r2SCAN meta-GGA predicts that a substitutional P impurity at the N site (site 3 of 4) in Ta$_3$W$_3$C$_2$N$_4$ (No. 156) (site fraction 1/16) has a density of states within about 0.4 eV of the Fermi energy of 0.164 states/eV per atom.

HSE12s predicts that neutral S on the Ti site in a sheet of TiS$_3$ (periodic cell with 32 atoms) (remark: doubtful) has a calculated largest gap near E$_F$ of 0.436 eV.

SOGGA11 predicts that the neutral Zn vacancy (site 1 of 4) in ZrTi$_3$Zn$_8$ (No. 156) (periodic cell with 36 atoms) has a density of states within about 0.4 eV of the Fermi energy of 0.776 states/eV per atom, a spin polarisation near the Fermi level of -1.74 %, a net spin magnetic moment per cell of 14.09 μB and a largest atomic spin magnetic moment of 0.985 μB.

HSE06 hybrid DFT predicts that the (11$\bar{2}$0) surface plane of YLuO$_3$ (No. 161) (8.5 Å thick film) has a surface energy σ of 1.35 J/m².

r2SCAN meta-GGA gives a substitutional Si impurity at the As site in xenotime-type ScAsO$_4$ (dopant: Si, 25%) a lattice parameter a of 6.726 angstrom, a cell parameter along the c axis of 6.109 angstrom, a doped-site bond distance d$_{avg}$, averaged over the 4 nearest neighbours of 1.629 angstrom and a per-atom volume change ΔV/V$_0$ of -1.079 %.

HSE06+D3(BJ) gives beta-SeO2 (Pmc21) a calculated largest gap near E$_F$ of 5.193 eV and a calculated occupied-unoccupied gap of 5.193 eV.

HSE06 hybrid DFT predicts that the (010) surface plane of TaPt$_2$ (No. 71) (9.8 Å thick film) (remark: doubtful: it includes the strain energy of another functional's geometry) has a surface energy σ of 3.15 J/m².

rev-vdW-DF2 predicts that Y substituting for In (6-fold site) in Ni2In3 (P-3m1) (11.1% Y) has a density of states within about 0.4 eV of the Fermi energy of 0.373 states/eV per atom.

HSE12 predicts that the (010) surface plane of SrBiO$_2$Br (No. 11) (6.4 Å thick film) (remark: doubtful: the cell's symmetry or starting geometry may have kept it from a lower structure) has a calculated E$_g$ (direct) of 4.596 eV.

r2SCAN meta-GGA gives neutral Ru on the Te site (3-fold site) in Ru$_3$Te$_8$ (No. 148) (periodic cell with 33 atoms) a mean radial displacement of the defect's first coordination shell (positive outward) of -0.297 angstrom and a largest displacement of a host atom of 0.432 angstrom.

DFT-LDA gives the (010) surface plane of CsHgBrI$_2$ (No. 11) (10.1 Å thick film) (remark: doubtful: it includes the strain energy of another functional's geometry) a surface energy σ of 0.11 J/m².

r2SCAN meta-GGA gives the (110) surface plane of Ca$_3$Au$_4$Ge$_2$ (No. 12) (8.2 Å thick film) a surface energy σ of 1.00 J/m².

r2SCAN+D4 gives the neutral Sb vacancy in Al$_5$As$_4$Sb (No. 8) (vs. pure elements, 50 atoms/cell) (remark: doubtful: it includes the strain energy of another functional's geometry) a formation energy E$_f$ of 3.34 eV.

HISS gives CaNiCuSi$_2$ (No. 119) a density of states within about 0.4 eV of the Fermi energy of 0.349 states/eV per atom.

SevenNet-0+D3(BJ) (machine-learned potential) gives a substitutional Sb impurity at the Si site (6-fold site) in benitoite-type BaSi$_4$O$_9$ (site fraction 1/8) a substitution energy E$_{sub}$ of 4.81 eV.

PET-OMAD-S (machine-learned potential) gives the (001) surface of TaCuGe (Pnma) (11.1 Å film) a surface energy σ of 1.99 J/m².

WC gives a film, in (001) orientation, of Mg$_4$Y$_3$Cu$_2$ (thickness t ≈ 8 Å (ordered-cell indices), La substitution at the outermost Y sites) a workfunction of 2.04 eV.

HISS gives the (11-20) surface of In5P4As (R-3m) (7.7 Å film) a calculated E$_{gap}$ of 0.00 eV.

r2SCAN meta-GGA predicts that the (010) surface plane of PdNiAu$_2$Sn$_6$ (No. 14) (12.8 Å thick film) has a calculated E$_{gap}$ of 0.00 eV.

HSE06+D3(BJ) predicts that a sheet of Li2ThBr6 (P-31m) (1 layer) (remark: doubtful: the k-points may have missed a band edge, or a crossing of bands) has an electron affinity χ of 2.73 eV.

r2SCAN+D3(BJ) predicts that a substitutional O impurity at the Br site in a sheet of RhTeBr (site fraction 1/12) has an ionization potential (IP) of 5.62 eV.

HSE06 hybrid DFT gives neutral Te on the Zn site in CdZn$_3$S$_3$Te (No. 160) (vs. pure elements, 32 atoms/cell) a formation energy E$_f$ of 3.64 eV.

MS1 gives La$_4$FeOsRh$_2$Si$_8$ (No. 8) (remark: doubtful: it includes the strain energy of another functional's geometry) a formation energy referenced to the Amm2 phases of La$_2$FeRhSi$_4$ and La$_2$OsRhSi$_4$ of -1.633 meV/atom.

PET-OMat-S (machine-learned potential) gives Ti$_3$MoRh$_2$ (No. 164) a heat of formation of -0.64 eV/atom.